First-principles data

HgPdF6 (R-3) | r2SCAN+rVV10 | volume 13.4 Å³ per atom
ZrTaMo2 (Fm-3m) | M06-SX | density of states within about 0.2 eV of the Fermi level 0.824 states/eV per atom | mean Fermi velocity 7.804 10⁵ m/s